Computed values

| compound | space group | system | theory | remark | result |
|---|---|---|---|---|---|
| monoclinic Ga4CaO7 | C2/c, No. 15 | ruthenium at the gallium position (site 2 of 2), 1 of 16 replaced | BEEF-vdW | doubtful: it includes the strain energy of another functional's geometry | energy of substitution 4.95 eV |
| monoclinic In2Po5 | C2/m, No. 12 | two-dimensional (2D) nanosheet, layer number N = 1 | DFT-LDA | - | conduction-band effective mass 0.11 m_0 |
| orthorhombic Ni3Co4 | Immm, No. 71 | (100)-oriented surface, d_slab = 6.1 Å | vdW-DF2 | doubtful: it includes the strain energy of another functional's geometry | specific surface energy 1.78 J/m² |
| Pd3TeSe3 | Cm | - | SG4 | doubtful: it includes the strain energy of another functional's geometry | heat of formation -0.31 eV atom⁻¹ |
| monoclinic Ru2Cr | C2/m, No. 12 | (001)-oriented surface, d_slab = 12.0 Å | r2SCAN meta-GGA | doubtful | workfunction 4.71 eV |
| triclinic Ge8SnSe7 | P1, No. 1 | long dopant–dopant distance | r²SCAN+rVV10 | - | closest separation of the Sn atom pair 5.306 Å |
| triclinic Sn3Ti2Se10 | P-1, No. 2 | tellurium at the selenium position (site 2 of 5), 1 of 20 replaced | HSE06+D3(BJ) | doubtful: it includes the strain energy of another functional's geometry | energy of substitution 0.55 eV |
| orthorhombic CdPb3SSe3 | Imm2, No. 44 | two-dimensional (2D) nanosheet, 2L | r²SCAN+rVV10 | doubtful | electron affinity (EA) 3.60 eV |